Pt₇Rh₄Ru in No. 164
functional: PET-OMAD-S (machine-learned potential)
elastic modulus C44: 96.77 GPa
isotropic Poisson ratio (VRH): 0.323

Mg₂MnS₆Sc₂(110) in No. 12, 15.7-Å-thick slab
functional: optPBE-vdW
net spin moment: 0.45 μB/atom

SrCaAuAl in Amm2, neutral Ca vacancy, 24-atom cell
functional: HSE
density of states within about 0.4 eV of the Fermi energy: 0.603 states/eV per atom

Ag₇Au₂Cu in No. 6
functional: PET-OMat-S (machine-learned potential)
Debye temperature from elastic wave velocities: 171.8 K

Ge₂O₁₂SiZn₆ in No. 1
functional: AM05+U
remark: doubtful
mh* (harmonic average over directions): 4.610 mₑ

CoNiRu₂(11-20) in No. 187, 7.8-Å-thick slab
functional: r²SCAN
net spin moment: 0.80 μB/atom

Co₅Fe₆Ni, (10-10)-oriented slab, ≈10-Å-thick layer, film plane {211} in the underlying cubic frame, outermost Fe exchanged for Pt
functional: r²SCAN
workfunction: 4.91 eV

chalcopyrite MgSb₂Sn(110), 9.2-Å-thick slab
functional: LDA
E_vac − E_CBM: 4.60 eV

CdMgTe₆Zn₄ in No. 25, neutral interstitial Te, supercell size: 24 atoms, reference: pure elements
functional: WC
remark: doubtful: it includes the strain energy of another functional's geometry
defect formation enthalpy ΔHf: 1.85 eV

Mn₂ReTa₄W in No. 25
functional: GGA-PBEsol
density of states within about 0.4 eV of the Fermi energy: 0.492 states/eV per atom
G_VRH: 118.5 GPa
E_Hill: 309.6 GPa
maximum zone-centre vibrational frequency of the computational cell: 275.2 cm^-1
alloy formation enthalpy from the Pmma parent compounds Ta₂WMn and Ta₂ReMn: -0.389 meV per atom
isotropic Poisson ratio (VRH): 0.307

δ′-dititanium nitride in No. 141, Si-for-Ti substitution, Si doping level: 12.5%
functional: GGA-PBEsol
density of states within about 0.4 eV of the Fermi energy: 0.506 states/eV per atom

Hf₂PtS₂Se₂Te₂ in No. 8
functional: PET-OMat-S (machine-learned potential)
remark: doubtful: it includes the strain energy of another functional's geometry
alloy formation enthalpy from the Cm parent compounds Hf₂PtS₂Se₄ and Hf₂PtS₂Te₄: 36.71 meV per atom

VRh in P4/mmm
functional: r²SCAN+rVV10
remark: doubtful: it includes the strain energy of another functional's geometry
formation energy per atom: -0.40 eV atom⁻¹

Cs2BiF6 in P-3m1, (10-10) surface, 5.6 Å film
functional: GGA-PBEsol
γ_surf: 0.15 J/m²

Ac₂CoO₆Sn in No. 12, Cu-for-Co substitution, on 1 of 4 sublattice sites
functional: r²SCAN
remark: not the ground state
cell spin magnetic moment: 10 μ_B
maximum atom-resolved spin moment: 2.633 μ_B

In₂Li₂S₆Si in No. 9, neutral In vacancy defect (site 2 of 2), 44 atoms per supercell
functional: HSE
computed largest energy gap near the Fermi level: 1.915 eV
computed ε(lowest unoccupied) − ε(highest occupied): 1.019 eV
cell spin magnetic moment: 1 μ_B
maximum atom-resolved spin moment: 0.500 μ_B
experimental value: undoped In2Li2S6Si (Cc): band gap = 3.61 eV

Al₆As₆BiGaInSb in No. 8
functional: LDA
computed band gap Eg: 0.00 eV

Co₃Fe₂, (0001)-oriented slab, ≈8-Å-thick layer, film plane {111} in the underlying cubic frame, outermost Co exchanged for Mn
functional: N12
net spin moment: 2.37 μB/atom

NbPd₂ in No. 71
functional: r²SCAN+rVV10
density of states within about 0.4 eV of the Fermi energy: 0.601 states/eV per atom

Ni₄Pd(100) in No. 12, 7.2-Å-thick slab
functional: rMS-RPBEl
density of states within about 0.2 eV of the Fermi energy: 0.904 states/eV per atom
spin polarisation of the electronic states near the Fermi level: -66.61 %
maximum atom-resolved spin moment: 0.868 μ_B

BeBr₃Cs in No. 36, Te-for-Br substitution (next to 2 Be), on 1 of 18 sublattice sites
functional: r²SCAN
cell spin magnetic moment: 1 μ_B
maximum atom-resolved spin moment: 0.457 μ_B

Bi₂S₅TeY₈ in No. 71
functional: r²SCAN
average bond length from S to its 6 closest atoms: 2.889 Å

CaIr₂Ti₂ in No. 139, neutral interstitial Ir, 25 atoms per supercell
functional: OFR2
density of states within about 0.4 eV of the Fermi energy: 0.622 states/eV per atom

Zr3Ni4Si2 in P-62m, (10-10) surface, 5.4 Å film
functional: r²SCAN
γ_surf: 2.36 J/m²